DFT results

Cs1 K1 O1 (C2/m), K_Cs^{0}, 36-site supercell, all Δμ = 0 relative to the elemental phases by r²SCAN-L (remark: doubtful: it includes the strain energy of another functional's geometry) -> defect formation enthalpy ΔHf 0.07 eV
Au1 In2 (Fm-3m), Mn_Au, on 1 of 8 sublattice sites by DFT (r2SCAN) (remark: doubtful: a missing or small moment may come from starting with too little spin, or none) -> lattice parameter a 6.529 Å, average distance from the impurity site to the 8 nearest atoms 2.682 Å, relative change in volume per atom -1.696 %
Al4 Co1 Pt3 (Im-3m) by DFT (r2SCAN) -> Poisson's ratio (Voigt–Reuss–Hill average) 0.363, longitudinal sound velocity vl (polycrystalline) 4.923 km s⁻¹, transverse sound velocity vt of the polycrystalline aggregate 2.285 km s⁻¹, Debye characteristic temperature from elastic data 319.1 K
ordered Ga0.5Al0.5Sb (I-42d), (110) face, 17.4 Å thick film by hybrid DFT (HSE06) -> average nearest-neighbor distance ⟨dNN⟩ 2.653 Å, film thickness t from the outermost nuclear positions 15.78 Å, smallest interatomic separation 2.631 Å
Hg2 Mg1 Se5 Zn2 (I-4m2), In_Zn, on 1 of 10 sublattice sites by MACE-MPA-0 (machine-learned potential) -> substitution energy 0.48 eV
Ga3 N2 P1 (C2), (100) face, 5.1 Å thick film by DFT (PBEsol) -> γ_surf 1.13 J/m^2
Cr1 Mn1 V4 (P4/mmm), (110) face, 8.1 Å thick film by HSE12s -> computed bandgap energy 0.00 eV
AuTe2Cl (Cm), (010) surface, 4.0 Å film by vdW-DF2 (remark: doubtful: it includes the strain energy of another functional's geometry) -> γ_surf 0.33 J/m^2
Cr1 O4 Pd1 (I41md), (110) face, 8.9 Å thick film by hybrid DFT (HSE06) -> ionization potential 7.84 eV
Ag1 Al3 Sc4 (Pmmm), Sc_Al^{0} (site 1 of 2), simulation box of 32 atoms by DFT-LDA -> average DOS within approximately ±0.4 eV of the Fermi level 0.848 states/eV per atom
LaZr8 (I4/mmm), (001) surface, 6.8 Å film by TASK -> work function φ 2.90 eV
RbCdSbBr3Cl3 (P1) by DFT (PBEsol) -> heat of formation -1.17 eV atom⁻¹
Pt2 Te3 (R-3m), Ni_Pt (next to 6 Te), on 1 of 16 sublattice sites by N12 -> average DOS within approximately ±0.4 eV of the Fermi level 0.401 states/eV per atom
Ba2O (P4/nmm) by AM05 -> average DOS within approximately ±0.2 eV of the Fermi level 0.690 states/eV per atom
Ag1 Ti4 Zn1 (P4/mmm), (110) face, 6.2 Å thick film by r²SCAN+SOC -> computed bandgap energy 0.00 eV
Co2BiO6 (P-31m), (11-20) surface, 7.3 Å film by PET-OMat-S (machine-learned potential) -> γ_surf 0.87 J/m^2